Calculated properties

CaAg2Sn2Cl8 in #34
functional: a search for surface states (r²SCAN+rVV10)
computed part of the gap that surface states fill: 0.00 eV
computed reach of filled surface states into the gap: 0.00 eV
computed reach of empty surface states into the gap: 0.00 eV

CaScAl3O7 in P21/c, face: (1 0 0), atoms: as cut
functional: a search for surface states (r²SCAN)
computed part of the gap that surface states fill: 4.80 eV

CuAlTe2 in Pmc21
functional: a search for surface states (r²SCAN+rVV10)
computed part of the gap that surface states fill: 0.00 eV
computed reach of filled surface states into the gap: 0.00 eV
computed reach of empty surface states into the gap: 0.00 eV

Hf2N2Te in #71
functional: a search for surface states (r²SCAN)
computed part of the gap that surface states fill: 0.00 eV
computed reach of filled surface states into the gap: 0.00 eV
computed reach of empty surface states into the gap: 0.00 eV

Cu2BeSiSe2S2 in #7
functional: a search for surface states (r²SCAN)
computed part of the gap that surface states fill: 0.06 eV
computed reach of filled surface states into the gap: 0.00 eV
computed reach of empty surface states into the gap: 0.06 eV

chalcopyrite silver aluminum ditelluride
functional: a search for surface states (r²SCAN+rVV10)
remark: may differ on a face or cut of like energy
computed part of the gap that surface states fill: 0.03 eV
computed reach of filled surface states into the gap: 0.00 eV
computed reach of empty surface states into the gap: 0.03 eV

indium orthophosphate in #62, face: (1 2 1)
functional: a search for surface states (r²SCAN)
remark: may differ on a face or cut of like energy
computed part of the gap that surface states fill: 0.92 eV
computed reach of filled surface states into the gap: 0.57 eV
computed reach of empty surface states into the gap: 0.35 eV

La3AsTe3 in #161, face: (1 1 0), atoms: as cut
functional: a search for surface states (r²SCAN+rVV10)
computed part of the gap that surface states fill: 0.15 eV
computed reach of filled surface states into the gap: 0.15 eV
computed reach of empty surface states into the gap: 0.00 eV

In2Si2O7 in P21/c
functional: a search for surface states (r²SCAN)
computed part of the gap that surface states fill: 0.61 eV
computed reach of filled surface states into the gap: 0.28 eV
computed reach of empty surface states into the gap: 0.33 eV

Si2O3Cl2 in #122, face: (1 1 0), atoms: as cut
functional: a search for surface states (r²SCAN+rVV10)
computed part of the gap that surface states fill: 6.33 eV
computed reach of filled surface states into the gap: 1.92 eV
computed reach of empty surface states into the gap: 4.40 eV

Mg6SbAsN2 in Fm-3m
functional: a search for surface states (r²SCAN+rVV10)
computed part of the gap that surface states fill: 0.39 eV
computed reach of filled surface states into the gap: 0.00 eV
computed reach of empty surface states into the gap: 0.39 eV

MgZnBe2Te4 in Pc
functional: a search for surface states (r²SCAN+rVV10)
remark: may differ on a face or cut of like energy
computed part of the gap that surface states fill: 0.00 eV
computed reach of filled surface states into the gap: 0.00 eV
computed reach of empty surface states into the gap: 0.00 eV

MgCdZn2S4 in #25
functional: a search for surface states (r²SCAN)
remark: may differ on a face or cut of like energy
computed part of the gap that surface states fill: 0.25 eV
computed reach of filled surface states into the gap: 0.25 eV
computed reach of empty surface states into the gap: 0.00 eV

Be4TeS3 in #26
functional: a search for surface states (r²SCAN)
remark: may differ on a face or cut of like energy
computed part of the gap that surface states fill: 0.23 eV
computed reach of filled surface states into the gap: 0.00 eV
computed reach of empty surface states into the gap: 0.23 eV

Mg2GaPN4 in Pmn21
functional: a search for surface states (r²SCAN)
remark: may differ on a face or cut of like energy
computed part of the gap that surface states fill: 0.47 eV
computed reach of filled surface states into the gap: 0.00 eV
computed reach of empty surface states into the gap: 0.47 eV

SbO(AsO4) in #19, face: (1 1 0)
functional: a search for surface states (r²SCAN)
computed part of the gap that surface states fill: 2.82 eV

indium(II) selenide in #58
functional: a search for surface states (r²SCAN)
computed part of the gap that surface states fill: 0.04 eV
computed reach of filled surface states into the gap: 0.04 eV
computed reach of empty surface states into the gap: 0.00 eV

cadmium perrhenate in #205
functional: a search for surface states (r²SCAN)
computed part of the gap that surface states fill: 0.69 eV
computed reach of filled surface states into the gap: 0.62 eV
computed reach of empty surface states into the gap: 0.07 eV

BeSi4O9 in #37
functional: a search for surface states (r²SCAN)
computed part of the gap that surface states fill: 0.51 eV
computed reach of filled surface states into the gap: 0.37 eV
computed reach of empty surface states into the gap: 0.14 eV

InAlP2 in #115, face: (1 1 2)
functional: a search for surface states (r²SCAN)
computed part of the gap that surface states fill: 0.35 eV
computed reach of filled surface states into the gap: 0.00 eV
computed reach of empty surface states into the gap: 0.35 eV

Ga2Si2O7 in #14
functional: a search for surface states (r²SCAN)
remark: may differ on a face or cut of like energy; a learned potential puts a cut that couldn't be used 0.24 J/m² lower
computed part of the gap that surface states fill: 0.35 eV
computed reach of filled surface states into the gap: 0.35 eV
computed reach of empty surface states into the gap: 0.00 eV

Be2GaPN4 in I-42m
functional: a search for surface states (r²SCAN)
computed part of the gap that surface states fill: 1.80 eV
computed reach of filled surface states into the gap: 1.29 eV
computed reach of empty surface states into the gap: 0.51 eV